First-principles data

| Crystal | Space group | System | Theory | Remark | Result |
|---|---|---|---|---|---|
| amorphous In-Zn oxide (In:Zn = 5:1) | - | O atom (bonded to 3 In at 2.03 to 2.08 Å), defect-free, quenched sample 1 | r2SCAN | such values missed their lab check; a learned potential made the glass | oxygen-17 quadrupolar coupling C_Q 4.89 MHz; quadrupole asymmetry parameter η 0.19 |
| bixbyite In2O3 | - | C_O-V_O pair, q = 0 | r2SCAN | - | mean Bader charge on 2 O atoms at 3.1 Å from the defect centre -1.29 e; Bader partial charge q on one oxygen atom lying 3.2 Å from the defect center -1.30 e; mean Bader charge on 2 In atoms at 3.3 Å from the defect centre 1.85 e; Bader partial charge q on one oxygen atom lying 3.3 Å from the defect center -1.29 e; Bader partial charge q on one oxygen atom lying 3.9 Å from the defect center -1.27 e; Bader partial charge q on one oxygen atom lying 4.3 Å from the defect center -1.28 e |
| tausonite (SrTiO3) | - | Y_Ti | DD-RSH-CAM | - | d_min(Y–O), q = +1 2.07 Å; displacement of Y from the lattice site in charge state +1 0.12 Å; d_min(Y–O), q = 0 2.14 Å; displacement of Y from the lattice site in charge state 0 0.07 Å; d_min(Y–O), q = -1 2.13 Å; displacement of Y from the lattice site in charge state -1 0.01 Å |
| Sc–N bond cleavage in Sc(OH)2(H2O)-NHSc(OH)2(H2O) (a cluster model of ScN) by HCl in aqueous solution | - | 3 additional explicit water molecules, 1 M preassociated etchant, incoming ligand binds to the metal first | B3LYP-D4/C-PCM | this method missed its lab check; the metal has fewer neighbors than in many solids, so may react far more easily than its film; the metal may hold too few waters; ωB97M-V's barriers on metals are below measured ones; forms with a further bridge, which can be much lower, were left out | Gibbs free energy rise ΔG (25 °C, between the two barrier-defining points of ωB97M-V) 59.8 kJ/mol |
| Ru self-diffusion along the (10-12)[1-210] symmetric tilt grain boundary in hcp Ru | - | - | RPBE | the same calculation in r2SCAN missed its lab check; may depend on the cell's width | activation energy difference relative to bulk diffusion, along the easiest direction -1.50 eV |
| monoclinic ZrO2 | - | Cl_O-V_O pair, charge -2, spin 1/2, on the O site with 4 Zr at a mean 2.21 Å and the O site with 3 Zr at a mean 2.09 Å, about C1 symmetry, nucleus: Zr with 5 O at 2.13 to 2.45 Å and 1 Cl at 2.41 Å, 3.19 Å from the atom with the most spin | r2SCAN on HSE06 geometries | not checked against measurements | ⁹¹Zr quadrupole coupling constant CQ 17.0 MHz |
| hydroxylated wurtzite ZnO(10-10) with 3.0 terminal OH, 3.0 bridging OH and 3.0 H2O per nm², with H2 adsorbed | - | molecular adsorption, coverage 0.75 nm⁻² | rev-vdW-DF2//r2SCAN+rVV10 | not checked against measurements | binding energy to the surface (negative if bound) -0.07 eV |
| wurtzite AlN with Ca on 8.33% of the cation sites and Si on 8.33% of the cation sites | - | (0001) film at -3% biaxial strain, one quasi-random Al40Ca4Si4N48 cell, uniform polarization reversal through the layered hexagonal structure | LDA | not checked against measurements | reaction energy of polarization switching, E_final − E_initial, without dopant rearrangement 0.7 meV per formula unit; ½ΔP on switching, c-axis component 149.0 μC/cm2 |
| a 5-layer stack of BN in Ab Ca Ab Bc Ca stacking | - | sites lettered from the bottom, anions in capitals | r2SCAN+rVV10 | not checked against measurements | avg. ESP at layer 2 atoms minus avg. ESP at layer 1 atoms (bottom-up numbering) -90.3 mV; upward e⁻ transfer (layer 1 → layer 2) 2.99 ×10¹² cm⁻²; avg. ESP at layer 3 atoms minus avg. ESP at layer 2 atoms (bottom-up numbering) 122.5 mV; upward e⁻ transfer (layer 2 → layer 3) -3.26 ×10¹² cm⁻²; avg. ESP at layer 4 atoms minus avg. ESP at layer 3 atoms (bottom-up numbering) 122.6 mV; upward e⁻ transfer (layer 3 → layer 4) -3.20 ×10¹² cm⁻² |
| amorphous SiO2 with 4.1 OH per 100 Å² of surface | - | reaction O-H* + Ru(tmm)(CO)3 → O-Ru(CO)3(tmm·H)* (Ru(tmm)(CO)3 = tricarbonyl(trimethylenemethane)ruthenium) at a full inhibitor layer of butyl(dimethylamino)dimethylsilane (bound by SiMe2(nBu)(NMe2) + H* → SiC6H15* + C2H7N; 2.1 per nm²), less one molecule per cell,, in-plane cell area 1.45 nm², pressure of the gas 10 Pa | transition-state theory on rev-vdW-DF2//r2SCAN+rVV10 | not checked against measurements; from a constrained structure, not a true saddle; one patch of a glass that a learned potential made; the slab has a lower form; with estimated vibrations | kB T² d ln k/dT for the reaction from the adsorbed state at 250 °C 1.17 eV; log10 of the first-order rate constant for reaction of the adsorbed species, in s⁻¹, at 250 °C 0.7; base-10 logarithm of the reverse rate coefficient in s⁻¹ at 250 °C 2.7; base-10 logarithm of the per-site forward rate in s⁻¹ at 250 °C, assuming no reverse reaction -8.3 |
| 5-layer stack of WSe2 in AbA BcB CbC BaB AcA stacking | - | stacking listed bottom to top, anions in uppercase | r2SCAN+rVV10 | not checked against measurements | areal binding energy per interlayer interface 22.05 meV Å⁻²; electrostatic potential jump from the vacuum below to the vacuum above -144.5 mV; vertical electric polarisation P_2D (upwards taken as positive) -1.279 pC/m |
| (001)-oriented ferroelectric KNbO3 film (P4mm) sandwiched between short-circuited rhodium-terminated RhAl(001) electrodes | - | thickness 17 cation planes, terminated by NbO2, RhAl in the CsCl structure strained to match the ferroelectric, abrupt junctions, single-domain state | r2SCAN+rVV10 | the same calculation in HSE06 missed its lab check; the electrode is strained by up to 5.6%; sensitive to the k-mesh; carriers spilled into the film in r2SCAN+rVV10, so barriers and fields reflect a pinned band edge, not the interface | Schottky barrier for electrons ΦBn (P away from the contact) -0.08 eV; electron SBH at the interface on the head side of the polarization vector -0.45 eV; EF − EV at the interface that the polarisation points away from 2.06 eV; depth of the valence-band maximum below the electrode Fermi level (P toward the interface) 2.43 eV |
| Si(100)-(2×1), with one H on each dimer atom | - | dicarbonyl(methylcyclopentadienyl)(nitrosyl)molybdenum adsorbed, 1.18 nm² cell | r2SCAN+rVV10 | - | adsorption-induced change in cell dipole moment, positive with the positive end outward 0.17 e Å; ΔZPE for adsorption 0.01 eV; entropy change on adsorption (harmonic approximation, 250 °C, 1 bar) -188 J/(mol K) |
| wurtzite BeO | P63mc, #186 | H_i, charge -1, atom: Be with 4 O at 1.58 to 1.67 Å, 3.2 Å from the defect | HSE06 ΔSCF on r2SCAN geometries | such values missed their lab check, which had only other elements | change in beryllium 1s binding energy from its perfect-crystal value -0.75 eV |
| 5-layer stack of MoS2 in AbA BcB CbC BaB AcA stacking | - | stacking listed bottom to top, anions in uppercase | rev-vdW-DF2 with spin-orbit coupling | not checked against measurements | vacuum-aligned CBM at fractional position 0.53 along Γ→K (top-side vacuum reference) -4.711 eV; share of the CBM partial charge density in layer 1 from the bottom 24 %; share of the CBM partial charge density in layer 2 from the bottom 39 %; share of the CBM partial charge density in layer 3 from the bottom 28 %; share of the CBM partial charge density in layer 4 from the bottom 8 %; share of the CBM partial charge density in layer 5 from the bottom 1 % |
| α-Al2O3 | R-3c, #167 | C_O-N_O pair, charge +2, spin 1/2, about C1 symmetry, nucleus: Al with 5 O at 1.84 to 1.99 Å and 1 C at 2.15 Å, 2.15 Å from the atom with the most spin | r2SCAN on HSE06 geometries | - | ²⁷Al quadrupolar coupling constant 4.73 MHz; N↑ − N↓ in the atom's Voronoi cell 0.029 electrons |
| amorphous In-Zn mixed oxide with a molar In-to-Zn ratio of 2:1 | - | In atom (bonded to 6 O at 2.05 to 2.39 Å), undefected host, quenched structure no. 1 | r2SCAN | such values missed their lab check, which had only other elements; a learned potential made the glass | indium-115 quadrupolar coupling C_Q -290 MHz; quadrupole asymmetry parameter η 0.18 |
| low-density amorphous InGaZnO4 (5.24 g/cm³) | - | In atom (neighbours O at 2.12, 2.14, 2.16, 2.16, 2.25 and 2.33 Å; nearest metal Ga at 3.08 Å; 4.63 Å from the defect) at an O vacancy (charge +1; the missing O was bonded to 1 In, 1 Ga and 1 Zn; nearest metals Ga at 1.7 Å, In at 2.2 Å, Zn at 3.0 Å, Zn at 3.4 Å and Zn at 3.8 Å) | r2SCAN | a learned potential made the glass; this form is never the stable one in HSE06 | s-orbital spin population in the atom's PAW sphere -0.001 electrons; α minus β p-electron population in the atom's PAW sphere -0.001 electrons; d-projected spin population within the atomic PAW sphere 0.000 electrons |
| the gas-phase reaction ScCp3 → ScCp2 + Cp | - | - | a collision-limit estimate on r2SCAN-D4//PBE0-D3(BJ) with Lindemann falloff | not checked against measurements | log10 of an upper bound on the rate constant in s⁻¹ at 300 °C, in 100 Pa of N2 -4.6 |
| electron-induced loss of a singly charged fluorine cation from gas-phase SeF2 leaving neutral SeF and 2 free electrons | - | - | ωB97M-V//ωB97X-D3(BJ) | not checked against measurements | Eth (thermochemical, 0 K) 20.97 eV |
| the reaction MoOCl4* → MoOCl3* + Cl* on Mo(110) precovered with 5.3 Cl per nm² | - | 1.12 nm² cell | RPBE//rev-vdW-DF2 | the layer rearranges into a higher form than its reference, and a lower one may exist; it may split as it lands | forward barrier Ea,fwd, referenced to the adsorbed reactant 0.50 eV; ETS − E(separately adsorbed products) 0.85 eV |
| gaseous tetrakis(ethylmethylamido)zirconium (Zr(NEtMe)4) | - | C atom (bonded to 3 H and C; one of 4 alike), isolated molecule | RPBE ΔSCF on r2SCAN+rVV10 geometries | its lab check passed, but lacked some of these elements | C 1s BE (vs. E_vac, one-point calibration to experiment) 290.04 eV; XPS chemical shift of C 1s vs. C bonded to 4 H in CH4(g) -0.80 eV |
| the gas-phase reaction SbMe2(NEtMe) → SbMe2 + NEtMe | - | - | PBE0-D3(BJ) | not checked against measurements | bond dissociation energy at 298 K (as an enthalpy) 207.8 kJ/mol; entropy of reaction, ΔS_rxn (T = 298 K, P = 1 bar) 189 J/(mol K) |
| Ga-substituted wurtzite Al0.75Sc0.25N (8.33% cation-site substitution) | - | film orientation (0001), -1% biaxial strain, single quasi-random Al32Sc12Ga4N48 supercell, lowest unconstrained path located for switching 48 formula units | r2SCAN+rVV10 | - | volume per cation at the transition state 22.74 Å³; c/a at the transition state 1.616; calculated bandgap (at the transition state) 3.77 eV |